DFT results

With DFT-PBEsol, we obtain for YGaN2 (P-4m2) an elastic Debye temperature of 340.4 K.
Calculations on cubic Li2RhAl (F-43m, no. 216) with DFT-PBEsol yield a bulk modulus of 88 GPa.